Cu3Ni2Al3S8 [P1] was studied in DFT (r2SCAN), where its crystallographic density Dx equals 3.70 g/cc, its energy relative to competing phases equals 28 meV/atom and its cohesive energy of the solid equals 4.28 eV atom⁻¹. Within DFT (r2SCAN), orthorhombic BaNi2Cu2Au2ZnSn2 [Immm, No. 71] is found to have a crystallographic density Dx of 9.42 g/cc, an energy relative to competing phases of 52 meV/atom, a cohesive energy of the solid of 3.73 eV atom⁻¹ and a N(EF) of 0.46 per eV per atom. Within DFT (r2SCAN), triclinic In2AlO4 [P-1, No. 2] is found to have a crystallographic density Dx of 6.04 g/cc, an energy relative to competing phases of 99 meV/atom and a cohesive energy of the solid of 5.01 eV atom⁻¹. orthorhombic SrBiCl5 [Pca21, No. 29] (nonmagnetic calculation) was studied in r²SCAN+rVV10, where its crystallographic density Dx equals 4.48 g/cc and its cohesive energy of the solid equals 3.51 eV atom⁻¹. Within DFT (r2SCAN), monoclinic In7Si [P21/m, No. 11] is found to have a crystallographic density Dx of 6.63 g/cc, a cohesive energy of the solid of 2.66 eV atom⁻¹ and a N(EF) of 0.37 per eV per atom. Within r²SCAN+U, CaNiMoO6 [P-6c2] is found to have a crystallographic density Dx of 4.43 g/cc and an energy relative to competing phases of 177 meV/atom. Within DFT (r2SCAN), monoclinic Sr4Sb2O9 [P21/c, No. 14] is found to have a crystallographic density Dx of 5.69 g/cc, an energy relative to competing phases of 11 meV/atom and a cohesive energy of the solid of 5.05 eV atom⁻¹. Within r²SCAN+rVV10, monoclinic Bi2GeS5 [P21/c, No. 14] is found to have a crystallographic density Dx of 5.48 g/cc, an energy relative to competing phases of 13 meV/atom and a cohesive energy of the solid of 3.49 eV atom⁻¹.